DFT results

PBEsol ΔSCF on r2SCAN+rVV10 geometries run on bare Si(100), with buckled dimers (p(2×2)), C atom (bonded to 2 H, O and C; C-O 1.44 Å, C-C 1.51 Å; one of 3 alike) of intact adsorbed Si(OEt)4, coverage 0.85 per nm² (remark: its lab check passed, but had no case like this; at best metastable, as a reacted form is lower) finished: core-level C 1s binding energy (from the vacuum level of the adsorbate-free surface, calibrated to one measured line) = 292.04 eV
PBEsol ΔSCF on r2SCAN+rVV10 geometries run on amorphous SiO2 surface with F at an areal density of 4.1 atoms/nm², C atom (in C4H12HfO4; bonded to 3 H and O; C-O 1.45 Å) of reacted Hf(OMe)4 (split into C3H9HfO3 (on O) and CH3O (on Si)), adsorbed at a surface density of 0.69 × 10¹⁴ per cm² (remark: its lab check passed, but had no case like this; one small patch, and a learned potential made the glass; the surface is metastable, as it has a lower form; other products may be lower) finished: core-level C 1s binding energy (from the vacuum level of the adsorbate-free surface, calibrated to one measured line) = 292.07 eV
PBEsol ΔSCF on r2SCAN+rVV10 geometries run on Rh(111) (clean surface), C atom (bonded to H and 2 C, and to 2 Rh of the surface) of intact adsorbed Ru(EtCp)2, adsorbed at a surface density of 1.01 × 10¹⁴ per cm² (remark: its lab check passed, but had no case like this; partly dissociated, with a bond stretched by over 18%) finished: core-level C 1s binding energy (from the Fermi level, calibrated to one measured line) = 284.55 eV
r2SCAN ΔSCF on r2SCAN+rVV10 geometries run on clean NiSi(010) surface (indexed in Pnma with b as the shortest axis), C atom (in C4F6, which has no bond to the surface; bonded to F and 2 C; one of 2 alike) of reacted octafluorocyclobutane (split into C4F6 (with no bond to the surface) and 2 × F (on Si)), adsorbed at a surface density of 0.89 × 10¹⁴ per cm² (remark: its lab check passed, but had no case like this; the thin slab distorts; the surface is metastable, as it has a lower form; other products may be lower; a charge-transfer final state, so the main line may lie higher) finished: core-level C 1s binding energy (from the Fermi level, calibrated to one measured line) = 287.53 eV
r2SCAN ΔSCF on r2SCAN+rVV10 geometries run on Ru(0001) (clean surface), C atom (in C12H13Ru; bonded to 2 C and Ru, and to Ru of the surface) of reacted (benzene)(1,3-cyclohexadiene)ruthenium (split into C12H13Ru (on Ru) and H (on Ru)), adsorbed at a surface density of 0.99 × 10¹⁴ per cm² (remark: its lab check passed, but had no case like this; other products may be lower) finished: core-level C 1s binding energy (from the Fermi level, calibrated to one measured line) = 284.03 eV
HSE06 ΔSCF on r2SCAN+rVV10 geometries run on HfO2(-111) (monoclinic, hydroxylated, 2.3 terminal OH nm⁻² + 2.3 bridging OH nm⁻²), C atom (in C12H15HfO; bonded to 3 C and Hf; one of 2 alike) of the adsorbed product of the step O-Hf(MeCp)2(OMe)* + H2O → O-Hf(MeCp)2(OH)* + MeOH (earlier: Hf(MeCp)2Me(OMe) binds at O-H and loses Me as CH4), adsorbed at a surface density of 0.76 × 10¹⁴ per cm² (remark: its lab check passed, but had no case like this; the product may have lower forms) finished: core-level C 1s binding energy (from the vacuum level of the adsorbate-free surface, calibrated to one measured line) = 289.99 eV
RPBE ΔSCF on r2SCAN+rVV10 geometries run on bare Cu(111), C atom (bonded to O and 2 C, and to Cu of the surface; C-O 1.44 Å, C-C 1.47 to 1.52 Å, C-surface Cu 2.05 Å) of intact adsorbed hexafluoroacetylacetone (enol), coverage 1.14 per nm² (remark: its lab check passed, but had no case like this) finished: core-level C 1s binding energy (from the Fermi level, calibrated to one measured line) = 285.35 eV
RPBE ΔSCF on r2SCAN+rVV10 geometries run on TiN(111) with a complete NH monolayer at the would-be N positions, C atom (in C3H9Si; bonded to 3 H and Si; one of 3 alike) of the adsorbed product of the step N-H* + SiMe3(NMe2) → N-SiMe3* + HNMe2, adsorbed at a surface density of 1.08 × 10¹⁴ per cm² (remark: its lab check passed, but had no case like this; an idealized termination; the product may have lower forms; the hole is probably overscreened in this small cell) finished: core-level C 1s binding energy (from the Fermi level, calibrated to one measured line) = 284.95 eV
PBEsol ΔSCF on r2SCAN+rVV10 geometries run on pristine (0001) facet of α-phase Al2O3, C atom (bonded to 2 H and 2 C) of intact adsorbed EtCOOH, adsorbed at a surface density of 0.73 × 10¹⁴ per cm² (remark: at best metastable, as a reacted form is lower) finished: core-level C 1s binding energy (from the vacuum level of the adsorbate-free surface, calibrated to one measured line) = 291.25 eV
HSE06 ΔSCF on r2SCAN+rVV10 geometries run on gaseous (diethylamino)silane (SiH3(NEt2)), C atom (bonded to 2 H, N and C; one of 2 alike), free molecule finished: core-level C 1s binding energy (from the vacuum level, calibrated to one measured line) = 291.40 eV, core-level C 1s binding-energy shift (relative to C bonded to 4 H in gaseous CH4) = 0.56 eV
r2SCAN ΔSCF on r2SCAN+rVV10 geometries run on bare AlN (10-10) substrate, C atom (in CH3; bonded to 3 H, and to Al of the surface; one of 2 alike) of reacted GaMe3 (split into CH3Ga (on Al and N) and 2 × CH3 (on Al)), adsorbed at a surface density of 1.08 × 10¹⁴ per cm² (remark: its lab check passed, but had no case like this; other products may be lower) finished: core-level C 1s binding energy (from the vacuum level of the adsorbate-free surface, calibrated to one measured line) = 287.79 eV
r2SCAN ΔSCF on r2SCAN+rVV10 geometries run on 4H-SiC(0001):H (one H on every first-layer Si), surface C atom (bonded to 4 Si, and to Ru of the adsorbate; 0.6 Å below the adsorbate-free surface's top heavy atom) beside reacted RuO4 (split into ORu (on C and Si) and 3 × OH (with H from the slab, on Si)), adsorbed at a surface density of 1.02 × 10¹⁴ per cm² (remark: its lab check passed, but had no case like this; other products may be lower) finished: core-level C 1s binding energy (from the vacuum level of the adsorbate-free surface, calibrated to one measured line) = 288.22 eV, core-level C 1s binding-energy shift (relative to the substrate's own line) = 0.25 eV, initial-state part of the C 1s shift (relative to the substrate's own line) = 0.35 eV, final-state (screening) part of the C 1s shift (relative to the substrate's own line) = -0.10 eV
r2SCAN ΔSCF on r2SCAN+rVV10 geometries run on Mo(110) (clean surface), C atom (bonded to H, 2 C and Zr; one of 5 alike) of intact adsorbed ZrCp(NMe2)3, adsorbed at a surface density of 0.89 × 10¹⁴ per cm² (remark: its lab check passed, but had no case like this; the hole is probably overscreened in this small cell; a charge-transfer final state, so the main line may lie higher) finished: core-level C 1s binding energy (from the Fermi level, calibrated to one measured line) = 285.21 eV
RPBE ΔSCF on r2SCAN+rVV10 geometries run on bare Ir(111), C atom (bonded to H, 2 C and Mg; one of 4 alike) of intact adsorbed MgCp2, coverage 0.98 per nm² (remark: its lab check passed, but had no case like this; partly dissociated, with a bond stretched by over 18%; a charge-transfer final state, so the main line may lie higher) finished: core-level C 1s binding energy (from the Fermi level, calibrated to one measured line) = 284.23 eV
PBEsol ΔSCF on r2SCAN+rVV10 geometries run on gaseous triethylindium (InEt3), C atom (bonded to 2 H, C and In; one of 3 alike), free molecule (remark: its lab check passed, but lacked some of these elements) finished: core-level C 1s binding energy (from the vacuum level, calibrated to one measured line) = 289.41 eV, core-level C 1s binding-energy shift (relative to C bonded to 4 H in gaseous CH4) = -1.43 eV
PBEsol ΔSCF on r2SCAN+rVV10 geometries run on Ta(110) (clean surface), C atom (in C2H5O; bonded to 2 H, O and C) of reacted EtOH (split into C2H5O (on Ta) and H (on Ta)), adsorbed at a surface density of 0.81 × 10¹⁴ per cm² (remark: other products may be lower) finished: core-level C 1s binding energy (from the Fermi level, calibrated to one measured line) = 286.27 eV